| compound | symmetry | case | functional | electron work function [eV] |
|---|---|---|---|---|
| TaAg | P4/nmm | (001) surface, 18.1 Å film | WC | 4.7 |